Computed values

Task: estimate the PBEsol result for Nb substituting for Ti in Hf2ZrTiN4 (P2/m) (1 in 4).
Answer: D(E) averaged from about 0.4 eV below to about 0.4 eV above E_F 0.373 states/eV per atom

Q: What does r2SCAN+D3(BJ)+SOC give for InGaSe₂ (P-3m1)?
A: The CBM effective mass is 0.12 m₀.